crystal & space group & system & method & remark & result \\
\hline
SrZrO$_3$ perovskite & - & stress-free, space group Pnma, pseudocubic axes a ≤ b ≤ c, single domain at 0 K and fixed strain & DFT-LDA & not checked against measurements & differential permittivity along a averaged over fields from −1 to +1 MV/cm 35.1; induced polarization P$_{ind}$ (1 MV/cm, E ∥ a) 3.02 μC/cm2; volumetric energy density on charging to 1 MV cm⁻¹ along a 1.50 J/cm³ \\
aqueous reaction H3PO4 + Ti(OH)3(OTiF(OH)2) → TiF(OH)2(OP(O)(OH)2) + Ti(OH)4 & - & undissociated molecules at 1 mol/L in pure water, no explicit solvent & r2SCAN-D4/SMD//B3LYP-D4 & checked against only a few measurements & free energy of reaction ΔG$_r$ (T = 25 °C) 6.1 kJ mol⁻¹ \\
C (carbon) & No. 227 & coherent twin boundary with (111) as the twin plane & r2SCAN meta-GGA & - & expansion normal to the fault plane 0.028 angstrom \\
AlAs (aluminum arsenide) & - & pair made of a vacancy on the Al sublattice and a vacancy on the As sublattice (V$_{Al}$–V$_{As}$), charge -2, atom: Al with 3 As at 2.48 to 2.50 Å, 2.2 Å from the defect & r2SCAN meta-GGA & the vacancy's electrons may be shared out unevenly & ground-state Bader charge of Al 1.47 e; change in Al Bader charge relative to the perfect crystal -0.52 e \\
the aqueous equilibrium [MoO3(OH)]⁻ + C6H6O2 ⇌ [MoO2(C6H4O2)(OH)(H2O)]⁻ & - & ligand, in any protonation state: catecholate & ωB97M-V/C-PCM//B3LYP-D4 with no outer waters & not checked against measurements, and ωB97M-V/SMD's mean absolute error on binding constants is 8.1 log units & log K at 25 °C 2.1 \\
Ge substituting for W in free-standing monolayer 2H-WSe$_2$ & - & - & HSE06 hybrid DFT & - & maximum stable defect charge q$_{max}$ 1 e; lower end of the range of stable charges -2 e \\
surface reaction NH$_2$* + O* → NH* + OH* on the Ru/Si-terminated (110) surface of CsCl-type RuSi & - & - & harmonic transition-state theory on RPBE//rev-vdW-DF2 & - & lg(k$_{rev}$/s⁻¹) at 300 °C, site-normalised, unit coverages 5.7 \\
splitting of adsorbed IrF into iridium and fluorine adatoms on the (111) face of iridium already covered with 7.8 oxygen atoms per square nanometer & - & 1.03 nm² cell & optB88-vdW//rev-vdW-DF2 & this method puts whole depositions too far uphill & reaction energy for separately adsorbed reactants and products 0.14 eV \\
Mo(110)/amorphous Al$_2$O$_3$/Mo(110) MIM structure & - & interface 1 & HSE06 hybrid DFT & one small model of the interface; this method failed its lab check on electron barriers & Φ$_B$,p at the metal/oxide interface 3.56 eV \\
gaseous SbOF2 & - & name: difluorooxoantimony & CCSD(T)//ωB97X-D3(BJ) & not checked against measurements; a ground state's spin is unsure & IP_ad 11.14 eV \\
a-Ga$_2$O$_3$ & - & Ga atom (neighbours O at 1.85, 1.88, 1.90 and 1.97 Å; nearest metal Ga at 2.71 Å; 1.87 Å from the defect) at an O vacancy (charge +1; the missing O was bonded to 3 Ga; nearest metals Ga at 1.8 Å, Ga at 1.9 Å, Ga at 2.6 Å, Ga at 3.1 Å and Ga at 3.5 Å) & LAK on r2SCAN geometries & a learned potential made the glass; this form is never the stable one in HSE06 & local s spin magnetization inside the PAW sphere 0.016 electrons; spin-up minus spin-down p occupancy of the atom's PAW sphere 0.021 electrons; d-orbital spin population in the atom's PAW sphere 0.010 electrons \\
splitting of a free LaCl$_2$I molecule into neutral LaCl$_2$ and I fragments & - & - & r2SCAN-D4//ωB97X-D3(BJ) & not checked against measurements; includes a large, rough spin-orbit shift & energy required to break the bond at T = 0 K 3.82 eV \\